Simulation summary

Compound & Space group & System & Functional & Interatomic distance d_Si–N from the defect Si, averaged over 6 adjacent N atoms [angstrom] & Total spin magnetic moment [μ_B] \\
\hline
β-Si3N4 & P63/m & interstitial Si, charge +1, S6 symmetry & r2SCAN & 2.529 & 1 \\